Calculated properties

compound, symmetry, case, theory, remark, result
tetragonal InGaN2, P4/mmm, -, GGA-PBE, doubtful, density of states within about 0.2 eV of the Fermi energy 0.099 states/eV per atom
orthorhombic AgFeF4, Cmmm, -, GGA-PBEsol, -, max. atomic spin moment m_s 3.965 μB
tetragonal NaLaVO4, I4mm, "spin-polarized, FM", GGA-PBE, -, cell volume per atom 12.6 Å3/atom
gamma-TiCu, P4/nmm, -, r²SCAN, -, density of states within about 0.2 eV of the Fermi energy 0.579 states/eV per atom; Fermi-surface average of v_F 3.781 10⁵ m/s
paraelectric LiNbO3, R-3c, -2% biaxial strain in the (11-20) plane, GGA-PBE, -, (11-20) out-of-plane strain 1.203 %
rhombohedral CaAl2ZrO6, R32, -, PBE0@PBE, -, theoretical electronic band gap 6.32 eV
Al3NAs2, I-4m2, -, r²SCAN, -, elastic-constant Debye temperature T_D 485.4 K
Sc3Al2N5, Immm, -, GGA-PBEsol, -, lowest zone-centre optic mode frequency (negative when imaginary) 142.3 cm-1
tetragonal Cu2CdSiSe4, I-4, -, RPBE, -, harmonic mean of the directional hole effective masses 0.254 m_0
SrLi4CTe, R3m, at 3 GPa, GGA-PBE, -, lattice constant a 4.150 angstrom; cell length c 23.57 angstrom; crystal density 3.613 g/cm3; average nearest-neighbor distance 2.399 angstrom; smallest first-neighbour distance of strontium 2.694 angstrom; distance from Sr to its farthest first-shell neighbor 3.383 angstrom
orthorhombic ZrS2, Pca21, -, GGA-PBE, -, theoretical minimum direct band gap 1.171 eV
monoclinic Nb2TiVO8, Cm, -, DFT-LDA, -, magnetic moment per atom 0.18 Bohr magnetons per atom